Simulation summary

the reaction Ru(dmpd)* + O* → Ru(CH3C(CH)CHC(CH2)CH3)* + OH* on Ru(10-15) (dmpd: 2,4-dimethylpentadienyl) was studied in non-spin-polarized r2SCAN+rVV10//rev-vdW-DF2 in VASP (remark: the same calculation in rev-vdW-DF2 missed its lab check; these minima needn't be the lowest), where its forward energy barrier measured from the nearest reactant-side minimum along the reaction path equals 1.416 eV and its reverse Ea from the product-side minimum next to the TS equals 0.343 eV. the dissociation of adsorbed AlH(CH3)Cl to adsorbed AlHCl and CH3 on Al3Ti(110) was studied in non-spin-polarized r2SCAN+rVV10//rev-vdW-DF2 (remark: the same calculation in rev-vdW-DF2 missed its lab check; these minima needn't be the lowest), where its forward energy barrier measured from the nearest reactant-side minimum along the reaction path equals 0.604 eV and its reverse Ea from the product-side minimum next to the TS equals 0.164 eV.